Simulation summary

According to HSE06 hybrid DFT, BaMn3FeF11 in R3c has a computed least direct gap of 2.17 eV.
According to r2SCAN meta-GGA, Ag2HfO3 in #173 has a computed least direct gap of 1.71 eV.
At the HSE06 hybrid DFT level, B5C2 in #62 shows a computed least direct gap of 3.94 eV.
At the HSE06 hybrid DFT level, BaHg3Sc2Ru2O12 in #201 shows a computed least direct gap of 1.48 eV.
At the HSE06 hybrid DFT level, Ba2Zn11Mn2As2Te6Se6 in P-4m2 shows a computed least direct gap of 1.39 eV and a computed band gap with spin-orbit coupling of 1.25 eV.
At the HSE06 hybrid DFT level, Cs2MgGe4 in #44 shows a computed least direct gap of 2.19 eV and a computed band gap with spin-orbit coupling of 1.73 eV.
At the HSE06 hybrid DFT level, K2GeH6 in #225 shows a computed least direct gap of 2.44 eV.
At the HSE06 hybrid DFT level, Rb7Li5Cd3Mn2Fe2Se14 in #5 shows a computed least direct gap of 2.37 eV.
At the HSE06 hybrid DFT level, B2O3 in #167 shows a computed least direct gap of 7.00 eV.
According to HSE06 hybrid DFT, T2-MgAl2C2 has a computed least direct gap of 3.83 eV.
According to HSE06 hybrid DFT, LiBe2AlO4 in #160 has a computed least direct gap of 9.04 eV.
According to HSE06 hybrid DFT, orthorhombic BeSiN2 has a computed least direct gap of 6.67 eV.